With RPBE + transition-state theory with a kT/h prefactor, we obtain for a Si dangling bond with mixed back-bonding (two O, one Si) near SiO2-covered Si(111) (1.4 Å into the amorphous SiO2 from interface 1, total charge 0, reaction: Si• + H2O → Si-OH + H) (remark: one path at one site in one model; the bonds that change differ from those named; the released atom ends up bonded, not free; an end point may not be fully relaxed; only one step of a longer route, starting from an intermediate; not checked against measurements) a log10 of the ZPE-corrected reverse rate constant in s⁻¹ at 125 °C of 6.8 and a log10 of the ZPE-corrected reverse rate constant in s⁻¹ at 400 °C of 9.5.